{"compound": "lead bromide chloride", "space_group": "Cmmm", "method": "GW (G₀W₀@PBE)", "calculated smallest valence-to-conduction band gap at the same k-point [eV]": 4.090}